First-principles data

Q: What does DFT-r2SCAN give for interstitial In near the interface of amorphous HfO2 on amorphous InGaZn4O7 (2.7 Å into the amorphous HfO2 from interface 1, bonded to 5 O at charge +3, bonded to 2 Hf + 3 O at charge +1) (remark: one site in one model; shallow levels aren't counted)?
A: The only stable charge state within the gap of amorphous InGaZn4O7 is 3 e.